Calculated properties

According to PW91, a two-dimensional crystal of Pt2SeS3 (remark: doubtful: it includes the strain energy of another functional's geometry) has an energy of mixing from PtS2 and PtSe2 as such sheets of 6.667 meV/atom.